DFT results

According to RPBE//rev-vdW-DF2, the surface reaction NbI2* + H* → NbI* + HI* on the Si-terminated NbSi2(10-12) surface (remark: the surface itself rearranges; a lower path, on which other bonds change too, may exist) has a transition-state energy relative to the separately adsorbed reactants of 2.02 eV.
According to r²SCAN+rVV10//rev-vdW-DF2, the conversion of adsorbed CH2CO and adsorbed oxygen into adsorbed CHCO and adsorbed OH on Mo(110) (remark: the same calculation in rev-vdW-DF2 missed its lab check) has a transition-state energy relative to the separately adsorbed reactants of 1.52 eV.
At the r²SCAN+rVV10//rev-vdW-DF2 level, the reaction SiCH3* + H* → CH4* + Si* on Si-terminated MnP-type RhSi(011) (axes b < a < c) (remark: the same calculation in rev-vdW-DF2 missed its lab check) shows a transition-state energy relative to the separately adsorbed reactants of 1.91 eV.
At the r²SCAN+rVV10//rev-vdW-DF2 level, the reaction SiF* + H* → HF* + Si* on Ru/Si-terminated CsCl-type RuSi(110) (remark: the same calculation in rev-vdW-DF2 missed its lab check) shows a transition-state energy relative to the separately adsorbed reactants of 2.30 eV.
According to r²SCAN+rVV10//rev-vdW-DF2, the reaction Cu(dmap)* + O* → Cu(CH3N(CH3)CH2C(CH3)O)* + OH* on Cu(111) (dmap: 1-dimethylamino-2-propoxide) (remark: the same calculation in rev-vdW-DF2 missed its lab check) has a transition-state energy relative to the separately adsorbed reactants of 1.22 eV.
At the optB88-vdW//rev-vdW-DF2 level, the reaction Rh(acac)* + H* → Rh* + Hacac* on Rh(211) (Hacac: acetylacetone (enol), acac: acetylacetonate) (remark: the same calculation in rev-vdW-DF2 missed its lab check; the saddle is only one stage's, and another may be higher; DFT didn't follow the whole path) shows a transition-state energy relative to the separately adsorbed reactants of 1.07 eV.
At the rev-vdW-DF2 level, the conversion of adsorbed CH3N(C)CH3 and adsorbed oxygen into adsorbed CH3N(C)CH2 and adsorbed OH on Ru(0001) (remark: this method missed its lab check) shows a transition-state energy relative to the separately adsorbed reactants of 1.69 eV.
According to r²SCAN+rVV10//rev-vdW-DF2, the reaction CH3CO* + O* → CH2CO* + OH* on Ir(111) (remark: the same calculation in rev-vdW-DF2 missed its lab check; the barrier may be too low, as DFT didn't follow the whole path) has a transition-state energy relative to the separately adsorbed reactants of 1.29 eV.
At the rev-vdW-DF2 level, the reaction MoOCl4* + H* → MoOCl3* + HCl* on Si-terminated tetragonal MoSi2(112) (remark: this method missed its lab check; the surface itself rearranges; further bonds break past the saddle) shows a transition-state energy relative to the separately adsorbed reactants of 2.03 eV.
At the RPBE//rev-vdW-DF2 level, the surface reaction H2* + Br* → HBr* + H* on the Al-terminated Al3Ta(110) surface shows a transition-state energy relative to the separately adsorbed reactants of 1.60 eV.
According to RPBE//rev-vdW-DF2, the reaction TiBr4* + SiH3* → TiBr3* + SiH3Br* on Si-terminated C49-TiSi2(021) (axes a < c < b) (remark: the barrier may be too low, as DFT didn't follow the whole path; a lower minimum lies just before the saddle; DFT didn't follow the whole path) has a transition-state energy relative to the separately adsorbed reactants of 1.15 eV.
According to r²SCAN+rVV10//rev-vdW-DF2, the Langmuir–Hinshelwood reaction of Ta(NH)Cl2* with H* yielding Ta(NH)Cl* and HCl* on N-terminated epsilon-TaN(10-11) (remark: the same calculation in rev-vdW-DF2 missed its lab check; a lower path, on which other bonds change too, may exist; the barrier may be far too high, as the path may not begin at the reactant's lowest pose; the saddle is mainly another motion than the bond's breaking; a reactant or product has no intact minimum) has a transition-state energy relative to the separately adsorbed reactants of 3.92 eV.